Mg4Sn3GeP8 (space group P1) by hybrid DFT (HSE06) -> calculated band gap 2.17 eV
Ta2MoSe4Te2 (space group P3m1), +1.5% biaxial strain in the (0001) plane by r²SCAN+rVV10 -> calculated band gap 0.00 eV